Computed values

HSE06 predicts that the Ir$_{Ge}$ defect in rutile GeO$_{2}$ (space group P4$_{2}$/mnm) (charge +1, spin 1, about D2h symmetry, nucleus: Ir with 6 O at 1.92 to 1.93 Å, part of the defect and with the most spin) (remark: transition-metal guests' couplings missed their lab check; much of the isotropic part may be the PAW potential's error; the PAW potential made test molecules' isotropic parts too large; the orbital term is left out, and may be large; the isotropic part lacks core polarization; in a test radical the isotropic part was over 25% off the all-electron value) has a principal ¹⁹³Ir hyperfine value (smallest in size) of -59.3 MHz, a principal ¹⁹³Ir hyperfine value (middle in size) of -90.7 MHz and a principal ¹⁹³Ir hyperfine value (largest in size) of -91.3 MHz.